First-principles data

With PBEsol, we obtain for SnGa2CdO6 (C2/c) a calculated Eg (direct) of 1.791 eV.
Calculations on a lutetium-on-hafnium substitution in hafnium trisulfide (P21/m) (1/8 substitution) with r2SCAN+D3(BJ) yield a lattice parameter a of 5.121 Å, a b-axis length of 3.601 Å, a c of 9.030 Å, an average nearest-neighbor distance at the 8-coordinate dopant site of 2.722 Å and a per-atom volume change ΔV/V0 of 1.369 %.
Calculations on the (010) CoZr2Ge surface (P21/m) (thickness t = 11.2 Å) with r2SCAN yield an average nearest-neighbor distance ⟨dNN⟩ of 2.484 Å, a film thickness measured between the outermost atomic centers of 9.639 Å and a minimum interatomic distance of 2.405 Å.
Calculations on the (101) surface of RhPdBi4 (P4/mmm) (7.7 Å film) with PET-MAD-S 1.6 (machine-learned potential) yield a surface energy per unit area of 0.50 J m⁻².
Calculations on Sc8C3O (R-3m) with HISS yield a DOS near EF (about ±0.4 eV) of 0.444 states/eV per atom.
Calculations on a zinc-on-gold substitution in Bi6AuPd3Sb2 (R-3) (1/4 substitution) with HSE06 yield a DOS near EF (about ±0.4 eV) of 0.381 states/eV per atom.
Calculations on a neutral palladium-on-zirconium antisite in PdPtZr6 (Pm-3) (supercell size: 32 atoms) with r2SCAN yield a mean outward relaxation of the nearest neighbours around the defect of -0.033 Å and a max. displacement of host atoms of 0.124 Å.
With TASK, we obtain for a cadmium-on-gallium substitution (4-fold site) in Ga2Ca2O5 (Ima2) (doped with 25% cadmium) a highest spin moment of any atom of 0.122 μB.
With MS1, we obtain for the (10-10) ReTaSi surface (P-62m) (thickness t = 17.8 Å) a DOS near EF (about ±0.2 eV) of 0.464 states/eV per atom.
With PBEsol, we obtain for the (100) WMnGa2O8 surface (Cmmm) (thickness t = 9.5 Å) a work function of 7.26 eV.
Calculations on a selenium-on-phosphorus substitution in In4PAs2Sb (P-4m2) (1/4 substitution) with r2SCAN yield a lattice parameter a of 4.403 Å, a c of 12.34 Å, an average nearest-neighbor distance at the 4-coordinate dopant site of 2.771 Å and a per-atom volume change ΔV/V0 of 1.851 %.
With vdW-DF3-opt1, we obtain for the (11-20) In2TaTi3C2 surface (P3m1) (thickness t = 7.8 Å) (remark: doubtful: it includes the strain energy of another functional's geometry) a surface energy per unit area of 2.53 J m⁻².
With r2SCAN, we obtain for the (100) In3AsSSe2 surface (Pmn21) (thickness t = 8.2 Å) a VBM depth below vacuum of 5.80 eV.
With GAM, we obtain for a neutral antimony vacancy (site 4 of 6) in Al3Ga5As2Sb6 (Pm) (32-atom supercell, referenced to the pure elements) a formation energy of 2.47 eV.
With vdW-DF-C09, we obtain for PdPt2Ca4 (R-3m) a ΔHf of -0.78 eV/atom.
With optB86b-vdW, we obtain for a nickel-on-aluminum substitution (site 1 of 6) in Al12Nb3Ta (P2/m) (1/24 substitution) a DOS near EF (about ±0.4 eV) of 0.373 states/eV per atom, a degree of spin polarisation around EF of -7.00 %, a net spin magnetic moment per cell of 0.715 μB and a highest spin moment of any atom of 0.341 μB.